r2SCAN+rVV10 predicts that the etch step (*Si)3SiF + FNO(g) → (*Si)2SiF2 + *Si(NO) (FNO breaking the Si-Si back bond) on Si(111) whose top-layer Si atoms each carry one F (1.15 nm² cell) has a zero-point correction to the adsorption energy before reaction of 0.02 eV.